Calculated properties

crystal; space group; system; method; result
NbO; Pm-3m; -; WC; density of states within about 0.4 eV of the Fermi level 0.404 states/eV per atom
SrTaIr2Al; I-4m2; -; rMS-RPBEl; density of states within about 0.4 eV of the Fermi level 0.704 states/eV per atom
Y2FeIr4P3; C222; -; DFT (PBEsol); "density of states within about 0.4 eV of the Fermi level 0.381 states/eV per atom; spin polarisation near the Fermi level 7.62 %; largest spin moment on one atom 2.229 μB"
Mg5Zn; Pmmm; Ag substituting for Zn, 1 in 12; DFT (r2SCAN); density of states within about 0.4 eV of the Fermi level 0.364 states/eV per atom